amorphous oxide with a metal composition of In:Ga:Zn = 2:3:1, In atom (neighbours O at 2.09, 2.11, 2.13 and 2.36 Å; nearest metal Ga at 3.09 Å; 1.88 Å from the defect) at an O vacancy (charge +1; the missing O was bonded to 1 In and 2 Ga; nearest metals Ga at 1.8 Å, In at 1.9 Å, Ga at 2.8 Å, Ga at 3.2 Å and Ga at 3.6 Å) by HSE06 on r²SCAN geometries (remark: not checked against measurements; a learned potential made the glass; this method's Ga and In couplings were 30 to 70% too small in two measured radicals; the isotropic part lacks core polarization; this form is never the stable one in HSE06) -> ¹¹⁵In Fermi contact hyperfine coupling 2078 MHz, principal ¹¹⁵In hyperfine coupling constant of least magnitude 2007 MHz, middle eigenvalue of the In-115 hyperfine matrix (ordered by magnitude) 2011 MHz, ¹¹⁵In hyperfine coupling tensor principal component (largest in magnitude) 2216 MHz
non-crystalline InGaZnO4 formed by cooling at 270 kelvin per picosecond, In atom (neighbours O at 2.12, 2.15, 2.18, 2.21, 2.28 and 2.28 Å; nearest metal Zn at 3.05 Å; 5.17 Å from the defect) at an O vacancy (charge +1; the missing O was bonded to 2 In and 1 Ga; nearest metals In at 1.1 Å, In at 2.4 Å, Ga at 2.9 Å, Ga at 3.3 Å and Zn at 3.7 Å) by HSE06 on r²SCAN geometries (remark: not checked against measurements; a learned potential made the glass; the structure isn't a minimum in HSE06; this method's Ga and In couplings were 30 to 70% too small in two measured radicals; the isotropic part lacks core polarization; this form is never the stable one in HSE06) -> ¹¹⁵In Fermi contact hyperfine coupling 34.6 MHz, principal ¹¹⁵In hyperfine coupling constant of least magnitude 33.6 MHz, middle eigenvalue of the In-115 hyperfine matrix (ordered by magnitude) 33.8 MHz, ¹¹⁵In hyperfine coupling tensor principal component (largest in magnitude) 36.3 MHz
amorphous In-Ga-Zn oxide (In:Ga:Zn = 2:1:3), In atom (neighbours O at 2.07, 2.10, 2.15 and 2.25 Å; nearest metal Zn at 2.95 Å; 1.9 Å from the defect) with the most spin in its sphere at an O vacancy (charge +1; the missing O was bonded to 2 In, 1 Ga and 1 Zn; nearest metals In at 1.9 Å, Zn at 2.2 Å, Ga at 2.3 Å, In at 2.8 Å and Zn at 3.7 Å) by HSE06 on r²SCAN geometries (remark: not checked against measurements; a learned potential made the glass; this method's Ga and In couplings were 30 to 70% too small in two measured radicals; the isotropic part lacks core polarization; this form is never the stable one in HSE06) -> ¹¹⁵In Fermi contact hyperfine coupling 2829 MHz, principal ¹¹⁵In hyperfine coupling constant of least magnitude 2738 MHz, middle eigenvalue of the In-115 hyperfine matrix (ordered by magnitude) 2742 MHz, ¹¹⁵In hyperfine coupling tensor principal component (largest in magnitude) 3007 MHz
amorphous oxide with a metal composition of In:Ga:Zn = 3:2:1, In atom (neighbours O at 2.02, 2.10, 2.10 and 2.16 Å; nearest metal In at 3.34 Å; 4.11 Å from the defect) at an O vacancy (charge +1; the missing O was bonded to 3 In and 1 Ga; nearest metals In at 1.6 Å, Ga at 2.0 Å, In at 2.5 Å, In at 2.7 Å and Zn at 3.3 Å) by r2SCAN meta-GGA (remark: not checked against measurements; a learned potential made the glass; it may ionize in a larger cell; this method's Ga and In couplings were 30 to 70% too small in two measured radicals; the isotropic part lacks core polarization; this form is never the stable one in HSE06) -> ¹¹⁵In Fermi contact hyperfine coupling 494 MHz, principal ¹¹⁵In hyperfine coupling constant of least magnitude 491 MHz, middle eigenvalue of the In-115 hyperfine matrix (ordered by magnitude) 492 MHz, ¹¹⁵In hyperfine coupling tensor principal component (largest in magnitude) 499 MHz
amorphous In-Ga-Zn oxide (In:Ga:Zn = 2:1:1), In atom (neighbours O at 2.13, 2.16, 2.22, 2.24, 2.25, 2.28 and 2.45 Å; nearest metal Ga at 3.00 Å; 3.58 Å from the defect) at an O vacancy holding one H (charge 0; as H on metal; the missing O was bonded to 3 In and 1 Ga; nearest metals In at 1.8 Å, In at 2.4 Å, Ga at 2.5 Å, In at 3.5 Å and In at 3.6 Å) by HSE06 on r²SCAN geometries (remark: not checked against measurements; a learned potential made the glass; this method's Ga and In couplings were 30 to 70% too small in two measured radicals; the isotropic part lacks core polarization; this form is never the stable one in HSE06) -> ¹¹⁵In Fermi contact hyperfine coupling 73.2 MHz, principal ¹¹⁵In hyperfine coupling constant of least magnitude 69.4 MHz, middle eigenvalue of the In-115 hyperfine matrix (ordered by magnitude) 70.0 MHz, ¹¹⁵In hyperfine coupling tensor principal component (largest in magnitude) 80.2 MHz
amorphous In-Ga oxide (In:Ga = 1:2), In atom (neighbours O at 2.13, 2.15, 2.15, 2.18, 2.25 and 2.35 Å; nearest metal Ga at 3.07 Å; 4.85 Å from the defect) at an O vacancy (charge +1; the missing O was bonded to 2 In and 1 Ga; nearest metals Ga at 1.7 Å, In at 2.0 Å, In at 2.3 Å, Ga at 3.4 Å and Ga at 3.4 Å) by LAK on r²SCAN geometries (remark: not checked against measurements; a learned potential made the glass; the isotropic part lacks core polarization; this form is never the stable one in HSE06) -> ¹¹⁵In Fermi contact hyperfine coupling 111 MHz, principal ¹¹⁵In hyperfine coupling constant of least magnitude 105 MHz, middle eigenvalue of the In-115 hyperfine matrix (ordered by magnitude) 105 MHz, ¹¹⁵In hyperfine coupling tensor principal component (largest in magnitude) 122 MHz
amorphous oxide with a metal composition of In:Ga:Zn = 5:1:6, In atom (neighbours O at 2.07, 2.07, 2.09 and 2.13 Å; H at 2.28 Å; nearest metal Zn at 3.22 Å; 2.28 Å from the defect) at interstitial H (charge 0; as H on metal; nearest metals Zn at 1.7 Å, In at 2.3 Å, In at 2.5 Å, In at 3.1 Å and Zn at 3.2 Å) by HSE06 on r²SCAN geometries (remark: a learned potential made the glass; the structure isn't a minimum in HSE06; this method's Ga and In couplings were 30 to 70% too small in two measured radicals; the isotropic part lacks core polarization; this form is never the stable one in HSE06) -> ¹¹⁵In Fermi contact hyperfine coupling -192 MHz, principal ¹¹⁵In hyperfine coupling constant of least magnitude -182 MHz, middle eigenvalue of the In-115 hyperfine matrix (ordered by magnitude) -196 MHz, ¹¹⁵In hyperfine coupling tensor principal component (largest in magnitude) -199 MHz
amorphous oxide with a metal composition of In:Ga:Zn = 4:1:1, In atom (neighbours O at 2.06, 2.08, 2.12, 2.27 and 2.50 Å; nearest metal In at 3.19 Å; 2.26 Å from the defect) at an O vacancy (charge +1; the missing O was bonded to 3 In and 1 Zn; nearest metals In at 2.0 Å, In at 2.3 Å, Zn at 2.4 Å, In at 2.4 Å and Zn at 3.2 Å) by r2SCAN meta-GGA (remark: not checked against measurements; a learned potential made the glass; it may ionize in a larger cell; this method's Ga and In couplings were 30 to 70% too small in two measured radicals; the isotropic part lacks core polarization; this form is never the stable one in HSE06) -> ¹¹⁵In Fermi contact hyperfine coupling 394 MHz, principal ¹¹⁵In hyperfine coupling constant of least magnitude 384 MHz, middle eigenvalue of the In-115 hyperfine matrix (ordered by magnitude) 385 MHz, ¹¹⁵In hyperfine coupling tensor principal component (largest in magnitude) 412 MHz